HCl* → Cl* + H* on Cl-precovered Mo(110) (8.0 Cl atoms/nm²), surface cell area 1.12 nm²
functional: r²SCAN+rVV10//rev-vdW-DF2
remark: the same calculation in rev-vdW-DF2 missed its lab check on clean surfaces' barriers; the layer rearranges into a higher form than its reference, and a lower one may exist; the saddle is mainly another motion than the bond's breaking
activation energy (Ea) relative to the adsorbed reactant state: 0.49 eV
Ea,rev (from separately adsorbed products): 2.05 eV

elementary step CH3CHNC(CH3)NC(CH2)CH3* → CH3C(CH2)NC(CH3)NCCH3* + H* on the Ni-terminated (100) surface of δ-Ni2Si (axes b < a < c)
functional: optB88-vdW//rev-vdW-DF2
remark: the same calculation in rev-vdW-DF2 missed its lab check
activation energy (Ea) relative to the adsorbed reactant state: 1.14 eV
energy of the activated complex relative to the reactant in the gas phase: -1.94 eV

*CH3NHCHCH2 → *CH3NHCCH2 + *H over Ru(0001)
functional: r²SCAN+rVV10//rev-vdW-DF2
remark: the same calculation in rev-vdW-DF2 missed its lab check
activation energy (Ea) relative to the adsorbed reactant state: 0.33 eV
energy of the activated complex relative to the reactant in the gas phase: -2.10 eV

CH2CHCC_ads → CHCHCC_ads + H_ads on aluminum-terminated Al3Ta(110)
functional: rev-vdW-DF2
remark: this method missed its lab check
activation energy (Ea) relative to the adsorbed reactant state: 1.15 eV

dissociation of adsorbed SiCl2N(C(CH3)(NCH(CH3)2))(CH(CH3)2) into adsorbed iPr-amd and adsorbed SiCl2 on Co/Si-terminated CoSi2(110), iPr-amd: N,N'-diisopropylacetamidinate
functional: RPBE//rev-vdW-DF2
activation energy (Ea) relative to the adsorbed reactant state: 0.28 eV

CHCHCHCHCCH* → CHCHCH* + CHCCH* reaction on silicon-terminated PtSi(011) (axes b < a < c)
functional: rev-vdW-DF2
remark: this method missed its lab check
activation energy (Ea) relative to the adsorbed reactant state: 1.44 eV

CH3NH* → CH2NH* + H* on the Si/Ti-terminated C54-TiSi2(131) surface (lattice parameters a < b < c)
functional: RPBE//rev-vdW-DF2
remark: the barrier may be too low, as DFT didn't follow the whole path
activation energy (Ea) relative to the adsorbed reactant state: 1.22 eV

SiCl3F_ads → SiCl3_ads + F_ads on silicon-terminated NbSi2(10-12)
functional: RPBE//rev-vdW-DF2
remark: the saddle is mainly another motion than the bond's breaking; the reactant is unbound in this method, so this means little
activation energy (Ea) relative to the adsorbed reactant state: 0.86 eV

the reaction MoCp2(NH)* → MoCp(NH)* + (Cp)* on Mo/N-terminated β-Mo2N(001)
functional: RPBE//rev-vdW-DF2
remark: the program warned about an electronic state; the barrier may be far too high, as the path may not begin at the reactant's lowest pose
activation energy (Ea) relative to the adsorbed reactant state: 0.62 eV

the reaction HF* → F* + H* on Si/Ti-terminated Ti5Si3(0001)
functional: r²SCAN+rVV10//rev-vdW-DF2
remark: the same calculation in rev-vdW-DF2 missed its lab check; run without spin, with rev-vdW-DF2's change with spin added; the program warned about an electronic state
activation energy (Ea) relative to the adsorbed reactant state: 0.03 eV
energy of the activated complex relative to the reactant in the gas phase: -0.60 eV

CH3C(CH)CH2_ads → CH3C(C)CH2_ads + H_ads on aluminum-terminated RuAl(100)
functional: RPBE//rev-vdW-DF2
activation energy (Ea) relative to the adsorbed reactant state: 1.28 eV

AlF2* → AlF* + F* on Al/Rh-terminated RhAl(110)
functional: r²SCAN+rVV10//rev-vdW-DF2
remark: the same calculation in rev-vdW-DF2 missed its lab check
activation energy (Ea) relative to the adsorbed reactant state: 0.97 eV

reaction AlH(EtCp)* → AlH* + (EtCp)* on Al/Ir-terminated IrAl(110)
functional: rev-vdW-DF2
remark: this method missed its lab check
activation energy (Ea) relative to the adsorbed reactant state: 0.41 eV

Ta(NH3)F3(ads) → Ta(NH2)F3(ads) + H(ads) on ε-TaN(10-11) (N termination)
functional: r²SCAN+rVV10//rev-vdW-DF2
remark: the same calculation in rev-vdW-DF2 missed its lab check
activation energy (Ea) relative to the adsorbed reactant state: 0.84 eV

dissociation of adsorbed WO2I2 into WO2I* and I* on Si-terminated t-WSi2(112) (tetragonal)
functional: optB88-vdW//rev-vdW-DF2
remark: the same calculation in rev-vdW-DF2 missed its lab check; the surface itself rearranges; the saddle is mainly another motion than the bond's breaking
activation energy (Ea) relative to the adsorbed reactant state: 0.27 eV

*CH3C → *CH2C + *H over Ni(111)
functional: r²SCAN+rVV10//rev-vdW-DF2
remark: the same calculation in rev-vdW-DF2 missed its lab check
activation energy (Ea) relative to the adsorbed reactant state: 0.85 eV